Computed values

LDA run on CaMoS4 [I41/a] finished: ΔE_f = -0.99 eV atom⁻¹
HSE06 run on InNV2 [P63/mmc] (remark: doubtful: it includes the strain energy of another functional's geometry) finished: ΔE_f = -0.64 eV atom⁻¹
SCAN+rVV10 run on MgPt2Y [Fm-3m] finished: ΔE_f = -1.17 eV atom⁻¹
r2SCAN run on aluminium niobate [Pnc2] finished: ΔE_f = -3.05 eV atom⁻¹
HSE06+D3(BJ) run on Ge3S4Se2 [P3m1] (remark: doubtful: it includes the strain energy of another functional's geometry) finished: ΔE_f = -0.30 eV atom⁻¹
PBEsol run on Mg5P4Sr [P-3m1] finished: ΔE_f = -0.81 eV atom⁻¹
PBEsol run on Co6LuSc3Ti2 [Cm] finished: ΔE_f = -0.35 eV atom⁻¹
r2SCAN run on Mg2Se5Zn3 [I-4m2] finished: ΔE_f = -1.08 eV atom⁻¹